crystal	symmetry	functional	result
C<sub>16</sub>H<sub>32</sub>CoN<sub>2</sub>O<sub>16</sub>P<sub>4</sub>	P-1	r2SCAN+rVV10	minimum hydrogen–oxygen bond distance d<sub>min</sub> 0.97 Å; minimum nitrogen–hydrogen bond distance d<sub>min</sub> 1.03 Å; minimum hydrogen–carbon bond distance d<sub>min</sub> 1.08 Å; nearest-neighbour C–C distance 1.39 Å; minimum phosphorus–oxygen bond distance d<sub>min</sub> 1.50 Å; minimum cobalt–oxygen bond distance d<sub>min</sub> 2.04 Å
P<sub>3</sub>S<sub>4</sub>SeY<sub>8</sub>	R-3m	r2SCAN meta-GGA	minimum yttrium–sulfur bond distance d<sub>min</sub> 2.75 Å; minimum yttrium–phosphorus bond distance d<sub>min</sub> 2.77 Å; minimum yttrium–selenium bond distance d<sub>min</sub> 2.87 Å
Sc2IrZn	P4/mmm	r2SCAN meta-GGA	minimum scandium–iridium bond distance d<sub>min</sub> 2.79 Å; minimum scandium–zinc bond distance d<sub>min</sub> 2.88 Å
BaIrNiZn	R3m	r2SCAN meta-GGA	minimum nickel–iridium bond distance d<sub>min</sub> 2.48 Å; minimum iridium–zinc bond distance d<sub>min</sub> 2.50 Å; minimum barium–nickel bond distance d<sub>min</sub> 3.05 Å
Sb<sub>3</sub>Sn<sub>8</sub>	R-3m	r2SCAN+rVV10	nearest-neighbour Sn–Sn distance 3.01 Å; minimum tin–antimony bond distance d<sub>min</sub> 3.02 Å
Co<sub>3</sub>GeMn<sub>2</sub>	P-3m1	r2SCAN meta-GGA	minimum cobalt–germanium bond distance d<sub>min</sub> 2.45 Å; minimum manganese–cobalt bond distance d<sub>min</sub> 2.45 Å
GaLa<sub>2</sub>Pd<sub>4</sub>Si<sub>3</sub>	P-4m2	r2SCAN meta-GGA	minimum palladium–silicon bond distance d<sub>min</sub> 2.46 Å; minimum palladium–gallium bond distance d<sub>min</sub> 2.52 Å; minimum lanthanum–palladium bond distance d<sub>min</sub> 3.27 Å
AgAsF<sub>7</sub>	Imma	r2SCAN meta-GGA	minimum arsenic–fluorine bond distance d<sub>min</sub> 1.71 Å; minimum silver–fluorine bond distance d<sub>min</sub> 2.01 Å
Rb3La3PuSe8	R-3m	r2SCAN+rVV10	minimum plutonium–selenium bond distance d<sub>min</sub> 2.85 Å; minimum lanthanum–selenium bond distance d<sub>min</sub> 3.01 Å; minimum rubidium–selenium bond distance d<sub>min</sub> 3.45 Å
AgCl<sub>4</sub>PbTl	P2<sub>1</sub>/m	r2SCAN+rVV10	minimum silver–chlorine bond distance d<sub>min</sub> 2.45 Å; minimum lead–chlorine bond distance d<sub>min</sub> 2.86 Å; minimum thallium–chlorine bond distance d<sub>min</sub> 3.00 Å
Cu<sub>2</sub>ScSi	Cmcm	r2SCAN meta-GGA	minimum copper–silicon bond distance d<sub>min</sub> 2.41 Å; minimum scandium–silicon bond distance d<sub>min</sub> 2.72 Å
LaRhZnIn3	Pmma	r2SCAN meta-GGA	minimum rhodium–zinc bond distance d<sub>min</sub> 2.49 Å; minimum rhodium–indium bond distance d<sub>min</sub> 2.80 Å; minimum lanthanum–rhodium bond distance d<sub>min</sub> 3.14 Å